Simulation summary

Calculations on delafossite copper indium oxide [R-3m] with r²SCAN (remark: doubtful) yield a direction-averaged hole mass mh (harmonic mean) of 3.197 m_0.